{"compound": "Ti2SbS", "space_group": "R3m, no. 160", "method": "r2SCAN", "volume-normalized absorption cross section of a small nanosphere in water (400–700 nm) [μm²/μm³]": 14, "volume-normalized absorption cross section of a small nanosphere in water (700–1350 nm) [μm²/μm³]": 4.7}
{"compound": "nickel ruthenium phosphide NiRuP4", "space_group": "P2/m, no. 10", "method": "r2SCAN", "saturation magnetization [T]": 0.038, "Fermi-level spin polarization [%]": 64}
{"compound": "intermetallic Ba3Mg8Ag3", "space_group": "Immm, no. 71", "method": "r2SCAN", "resistivity–mean free path product along the worst axis [×10⁻¹⁶ Ω m²]": 28.3}
{"compound": "FePd4Au3", "space_group": "P4/mmm", "method": "r2SCAN", "imaginary part of the interband dielectric function at 0.5 eV": 61, "imaginary part of the interband dielectric function at 0.75 eV": 47, "imaginary part of the interband dielectric function at 1 eV": 35, "imaginary part of the interband dielectric function at 1.25 eV": 32, "imaginary part of the interband dielectric function at 1.5 eV": 26, "imaginary part of the interband dielectric function at 2 eV": 17}
{"compound": "TlBiPo2", "space_group": "R-3m, no. 166", "method": "r2SCAN+rVV10", "K/μ": 1.76, "longitudinal wave velocity [km/s]": 2.50, "S-wave velocity VS [km/s]": 1.42, "average acoustic velocity [km/s]": 1.58, "θ_Debye [K]": 142, "theoretical minimum κL [W/m·K]": 0.27}
{"compound": "intermetallic SrCaAgSn", "space_group": "F-43m, no. 216", "method": "r2SCAN", "N(EF) [per eV per atom]": 0.55}
{"compound": "lithiomarsturite (LiCa2Mn2Si5O14(OH))", "method": "r2SCAN+U", "average net Bader charge per Li atom [e]": 0.91, "average net Bader charge per Ca atom [e]": 1.64, "average net Bader charge per Mn atom [e]": 1.58, "average net Bader charge per H atom [e]": 0.65, "average net Bader charge per Si atom [e]": 3.32, "average net Bader charge per O atom [e]": -1.64}
{"compound": "La6SbAs2Te3", "space_group": "C2/m, no. 12", "method": "r2SCAN+rVV10", "11 component of the elastic stiffness tensor in Voigt notation [GPa]": 142, "12 component of the elastic stiffness tensor in Voigt notation [GPa]": 19.8, "13 component of the elastic stiffness tensor in Voigt notation [GPa]": 25.4, "22 component of the elastic stiffness tensor in Voigt notation [GPa]": 108, "23 component of the elastic stiffness tensor in Voigt notation [GPa]": 62.1, "33 component of the elastic stiffness tensor in Voigt notation [GPa]": 101}
{"compound": "PdSi3P2", "space_group": "P1, no. 1", "method": "r2SCAN shifted to the HSE06 gap", "refractive index at 589 nm at 33° to the c axis": 4.46, "n (λ = 589 nm, E at 24° to a)": 4.83, "refractive index n at 27° from [010] (λ = 589 nm)": 5.26}
{"compound": "TeSe2", "space_group": "P2_1, no. 4", "method": "r2SCAN+rVV10", "dE_g/dP [meV/GPa]": -252, "calculated slope of Eg versus the natural logarithm of volume [eV]": 3.85, "calculated direct band gap deformation potential ∂Eg,dir/∂ln V [eV]": 2.34, "bulk modulus [GPa]": 15.3}
{"compound": "sodium aluminum oxide Na3AlO3", "space_group": "P2_1/c, no. 14", "method": "r2SCAN", "average net Bader charge per Na atom [e]": 0.86, "average net Bader charge per Al atom [e]": 2.52, "average net Bader charge per O atom [e]": -1.70}
{"compound": "intermetallic Sc2PtAu", "space_group": "Amm2, no. 38", "method": "r2SCAN", "volume-normalized absorption cross section of a small nanosphere in water (400–700 nm) [μm²/μm³]": 21, "volume-normalized absorption cross section of a small nanosphere in water (700–1350 nm) [μm²/μm³]": 6.5}
{"compound": "TbCuW2O8", "space_group": "P-1", "method": "r2SCAN", "ΔHf [eV/atom]": -2.47}
{"compound": "EuTiO3Cl", "space_group": "C2/m", "method": "r2SCAN", "electron density-of-states effective mass [m₀]": 5.4, "300 K effective density of conduction-band states NC [cm^-3]": 3.2e+20, "energy difference from the first conduction band to the next with the same spin [eV]": 0.00, "separation between Ec↑ and Ec↓ [eV]": 2.90, "hole effective mass mh* [m₀]": 5.4, "valence band DOS mass [m₀]": 6.8}
{"compound": "intermetallic Ca2LaPt3", "space_group": "Cmmm, no. 65", "method": "r2SCAN", "spectral reflectance R(λ) at 450 nm [%]": 47, "spectral reflectance R(λ) at 550 nm [%]": 59, "spectral reflectance R(λ) at 633 nm [%]": 60, "spectral reflectance R(λ) at 650 nm [%]": 60}
{"compound": "Ca3Y9Al18CrSiO48", "space_group": "P1, no. 1", "method": "r2SCAN+U", "saturation magnetization [T]": 0.013}